When CuAgIn4 in I4/mcm is calculated with r²SCAN, the volume is 21.2 Å³/atom.

When ThPd₂Si₂ (thorium palladium silicide) in I4/mmm is calculated with r²SCAN, the shear modulus is 68.3 GPa, the Young's modulus is 179 GPa, the Poisson ratio is 0.31, the density is 9.32 g/cm³, the hydrostatic bulk modulus is 154 GPa and the universal anisotropy index is 0.24.

When MgAl₂O₄ (magnesium aluminum oxide) in Imma is calculated with r²SCAN, the distance to the next valence band is 0.10 eV.

We ran r²SCAN on Sc₂ZrNbN₄ (scandium zirconium niobium nitride) in P2/m and found that its shear modulus is 170 GPa, its Young's modulus is 416 GPa, its Poisson ratio is 0.23, its density is 6.07 g/cm³, its hydrostatic bulk modulus is 252 GPa and its universal anisotropy index is 0.12.

We ran HSE06 on CaCo₂O₂(PO₄)₂ in Fddd and found that its computed least direct gap is 1.54 eV.

When the Sc-Ni-Pt compound Sc₃NiPt₂ in P4/mmm is calculated with r²SCAN, the electrons per atom (filled shells, Sc 3d) is 1.9, the band centre from the Fermi level (filled shells, Sc 3d) is -2.76 eV, the electrons per atom (filled shells, Ni 3d) is 8.9, the band centre from the Fermi level (filled shells, Ni 3d) is -2.04 eV, the electrons per atom (filled shells, Pt 5d) is 9.0 and the band centre from the Fermi level (filled shells, Pt 5d) is -3.88 eV.

When yavapaiite-type BaGe(PO4)2 in C2/m is calculated with GW (G0W0 from r2SCAN), the computed least direct gap is 8.08 eV, the quasiparticle weight at valence top is 0.81, the quasiparticle weight at conduction bottom is 0.85, the computed band gap with spin-orbit coupling is 7.99 eV and the computed least direct gap with spin-orbit coupling is 8.08 eV.

We ran r²SCAN on SrMgCo2Ge2 in P-3m1 and found that its electrons per atom (filled shells, Co 3d) is 8.0, its band centre from the Fermi level (filled shells, Co 3d) is -2.09 eV, its electrons per atom (filled shells, Ge 4s) is 1.6, its band centre from the Fermi level (filled shells, Ge 4s) is -8.91 eV, its electrons per atom (filled shells, Ge 4p) is 3.6 and its band centre from the Fermi level (filled shells, Ge 4p) is -3.01 eV.